Computed values

Co2Ag2Ir3 (Cm), +0.8% biaxial strain in the (001) plane / PBEsol / longest distance from Ir to its first shell of neighbours: 3.106 Å / strain normal to the (001) plane: -0.831 %
monoclinic IrSi (P2<sub>1</sub>/c, No. 14), +2.4% equibiaxial strain in (001) / r2SCAN / longest distance from Ir to its first shell of neighbours: 2.793 Å / strain normal to the (001) plane: -2.541 %
orthorhombic MoIr (Pnma, No. 62) / r2SCAN / longest distance from Ir to its first shell of neighbours: 2.816 Å